Computed values

Task: estimate the DFT (PBEsol) result for uranyl metaborate (UB₂O₆) in C2/c, monoclinic.
Answer: high-frequency relative permittivity 3.29, wavenumber of the lowest optical phonon at the Γ point 16 cm-1, highest zone-centre phonon wavenumber with the longitudinal-optical (LO) correction 1548 cm-1, total hyperbolic bandwidth 534 cm-1 and lowest polar transverse optical phonon frequency ω_TO 117 cm-1

Task: estimate the r2SCAN meta-GGA result for CaFe₄Sb₁₂ skutterudite.
Answer: density 7.36 g/cm3, E_compound − E_competing phases 47 meV/atom, cohesive energy 3.10 eV atom⁻¹ and total DOS at the Fermi energy 0.25 per eV per atom

Q: What does Boltzmann equation in PET-MAD, on a structure that the potential relaxed and DFT didn't give for Li₈O₆Ti in P6₃cm, hexagonal (temperature: 300)?
A: The isotropic average of the lattice thermal conductivity κ_l at room temperature from MLP-based BTE calculations is 5.77 W/(m K), the isotropic average of κ_l at room temperature in the absence of isotopic disorder (MLFF-based Boltzmann transport calculation) is 5.92 W/(m K), the mean frequency-normalised phonon linewidth at room temperature from MLIP-based Boltzmann transport is 3.0 %, the coherence fraction κ_C/κ_L at room temperature (MLIP, BTE) is 12 %, the four-phonon scattering fraction for heat-carrying phonons at room temperature (BTE, MLIP) is 10 % and the phonon MFP at 50% of cumulative κ_L at room temperature from the Boltzmann transport equation with an MLIP is 25.9 nm.

Task: estimate the r2SCAN meta-GGA result for PtS₄Tl₆Zn₄ in P3m1, trigonal.
Answer: calculated band gap 0.00 eV

Task: estimate the linear response in PBEsol result for TiTa6W in R3m.
Answer: electron-phonon coupling constant λ 0.89

Task: estimate the r2SCAN meta-GGA result for GaGe₃Ir₂ in P-4m2, tetragonal.
Answer: formation enthalpy -0.26 eV atom⁻¹

Task: estimate the r2SCAN meta-GGA result for AlIrLiMg in P4/nmm, tetragonal.
Answer: formation enthalpy -0.61 eV atom⁻¹

Task: estimate the r2SCAN, of the electrons alone, at long wavelengths result for ordered K₀.₅Li₀.₅BeF₃ in C2/c, monoclinic.
Answer: optical birefringence 0.007 and optical refractive index 1.391